Calculated properties

HSE06 predicts that KMgP3O9 in P-6c2 has an electronic contribution to the dielectric constant of 2.30, a refractive index of 1.52, a n_max − n_min of 0.013, a reflectance R (hν < E_g) of 0.042 and an electronic polarizability volume of 13.5 Å³ per formula unit.

r2SCAN predicts that Sr3Al3TaSi2O14 in P321 has an electronic contribution to the dielectric constant of 3.04, a lattice contribution to the static dielectric constant of 7.81, a refractive index of 1.74, a n_max − n_min of 0.027, a reflectance R (hν < E_g) of 0.073 and an electronic polarizability volume of 28.4 Å³ per formula unit.

HSE06 predicts that Sr6TeSe2S3 in C2/m has an electronic contribution to the dielectric constant of 4.58, a refractive index of 2.14, a n_max − n_min of 0.011, a reflectance R (hν < E_g) of 0.132 and an electronic polarizability volume of 46.5 Å³ per formula unit.

HSE06 gives mullite-type Bi2Ga2Al2O9 an electronic contribution to the dielectric constant of 3.98, a refractive index of 1.99, a n_max − n_min of 0.075, a reflectance R (hν < E_g) of 0.110 and an electronic polarizability volume of 22.1 Å³ per formula unit.

HSE06 gives BaSrCaMoO6 in F-43m, No. 216 an electronic contribution to the dielectric constant of 4.12, a refractive index of 2.03, a n_max − n_min of 0.000, a reflectance R (hν < E_g) of 0.116 and an electronic polarizability volume of 17.5 Å³ per formula unit.

HSE06 gives Sr3Sn2VO9 in C2/m an electronic contribution to the dielectric constant of 4.18, a refractive index of 2.04, a n_max − n_min of 0.061, a reflectance R (hν < E_g) of 0.118 and an electronic polarizability volume of 23.5 Å³ per formula unit.

HSE06 gives Ca2MoO4 in Pbca, No. 61 an electronic contribution to the dielectric constant of 4.50, a refractive index of 2.12, a n_max − n_min of 0.139, a reflectance R (hν < E_g) of 0.129 and an electronic polarizability volume of 11.9 Å³ per formula unit.

HSE06 predicts that CaTi2O5 in Pbam has an electronic contribution to the dielectric constant of 4.42, a refractive index of 2.10, a n_max − n_min of 0.219, a reflectance R (hν < E_g) of 0.126 and an electronic polarizability volume of 12.0 Å³ per formula unit.

HSE06 predicts that MgZr2O5 in Cmcm, No. 63 has an electronic contribution to the dielectric constant of 3.51, a refractive index of 1.87, a n_max − n_min of 0.072, a reflectance R (hν < E_g) of 0.092 and an electronic polarizability volume of 11.7 Å³ per formula unit.

HSE06 predicts that scheelite-type CaSeO4 has an electronic contribution to the dielectric constant of 2.99, a refractive index of 1.73, a n_max − n_min of 0.020, a reflectance R (hν < E_g) of 0.072 and an electronic polarizability volume of 7.08 Å³ per formula unit.

r2SCAN+U and HSE06 predicts that BaSrMn2O5 in P4/mmm, No. 123 has an electronic contribution to the dielectric constant of 4.92, a lattice contribution to the static dielectric constant of 12.7, a refractive index of 2.22, a n_max − n_min of 0.174, a reflectance R (hν < E_g) of 0.143 and an electronic polarizability volume of 16.0 Å³ per formula unit.

r2SCAN gives Sr5V3O12Br in P63/m an electronic contribution to the dielectric constant of 3.38, a lattice contribution to the static dielectric constant of 7.46, a refractive index of 1.84, a n_max − n_min of 0.011, a reflectance R (hν < E_g) of 0.087 and an electronic polarizability volume of 35.6 Å³ per formula unit.

HSE06 predicts that K2SO3 in P-3m1, No. 164 has an electronic contribution to the dielectric constant of 2.34, a refractive index of 1.53, a n_max − n_min of 0.036, a reflectance R (hν < E_g) of 0.044 and an electronic polarizability volume of 7.84 Å³ per formula unit.

r2SCAN predicts that NaLiY2F8 in Cmcm, No. 63 (remark: has imaginary modes) has an electronic contribution to the dielectric constant of 2.21, a refractive index of 1.49, a n_max − n_min of 0.002, a reflectance R (hν < E_g) of 0.038, an electronic polarizability volume of 10.4 Å³ per formula unit and an ω_LO,max of 585 cm^-1.

r2SCAN and HSE06 predicts that Cs2RuO4 in Pnma, No. 62 has an electronic contribution to the dielectric constant of 2.88, a refractive index of 1.70, a n_max − n_min of 0.020, a reflectance R (hν < E_g) of 0.067, an electronic polarizability volume of 14.6 Å³ per formula unit and an ω_LO,max of 847 cm^-1.

HSE06 predicts that Sr2ZrSnO6 in Fm-3m has an electronic contribution to the dielectric constant of 3.79, a refractive index of 1.95, a n_max − n_min of 0.000, a reflectance R (hν < E_g) of 0.103 and an electronic polarizability volume of 15.9 Å³ per formula unit.

r2SCAN+U and HSE06 predicts that La2MgMoO6 in P-1, No. 2 has an electronic contribution to the dielectric constant of 4.62, a lattice contribution to the static dielectric constant of 21.2, a refractive index of 2.15, a n_max − n_min of 0.064, a reflectance R (hν < E_g) of 0.133 and an electronic polarizability volume of 16.6 Å³ per formula unit.

r2SCAN predicts that Zn3Ga2Se6 in R3, No. 146 has an electronic contribution to the dielectric constant of 6.47, a lattice contribution to the static dielectric constant of 3.22, a refractive index of 2.54, a n_max − n_min of 0.038, a reflectance R (hν < E_g) of 0.190 and an electronic polarizability volume of 40.6 Å³ per formula unit.

r2SCAN predicts that SrCaZnP2 in Cmc21, No. 36 has an electronic contribution to the dielectric constant of 8.28, a lattice contribution to the static dielectric constant of 7.32, a refractive index of 2.88, a n_max − n_min of 0.076, a reflectance R (hν < E_g) of 0.234 and an electronic polarizability volume of 19.7 Å³ per formula unit.

r2SCAN gives HgZnS2 in Pmn21 an electronic contribution to the dielectric constant of 6.89, a lattice contribution to the static dielectric constant of 6.66, a refractive index of 2.62, a n_max − n_min of 0.079, a reflectance R (hν < E_g) of 0.201 and an electronic polarizability volume of 14.3 Å³ per formula unit.

r2SCAN and r2SCAN+rVV10 gives Ba2Sr2Bi2S in I4/mmm an electronic contribution to the dielectric constant of 8.90, a lattice contribution to the static dielectric constant of 25.2, a refractive index of 2.98, a n_max − n_min of 0.173, a reflectance R (hν < E_g) of 0.248 and an electronic polarizability volume of 48.1 Å³ per formula unit.

r2SCAN gives Al5P3Se3 in Pmm2 an electronic contribution to the dielectric constant of 6.38, a lattice contribution to the static dielectric constant of 2.47, a refractive index of 2.53, a n_max − n_min of 0.003, a reflectance R (hν < E_g) of 0.187 and an electronic polarizability volume of 38.0 Å³ per formula unit.

HSE06 gives MnV5O12 in C2, No. 5 an electronic contribution to the dielectric constant of 6.73, a refractive index of 2.59, a n_max − n_min of 0.465, a reflectance R (hν < E_g) of 0.197 and an electronic polarizability volume of 38.6 Å³ per formula unit.

HSE06 gives YbOBr in P4/nmm, No. 129 an electronic contribution to the dielectric constant of 3.94, a refractive index of 1.98, a n_max − n_min of 0.152, a reflectance R (hν < E_g) of 0.109 and an electronic polarizability volume of 6.89 Å³ per formula unit.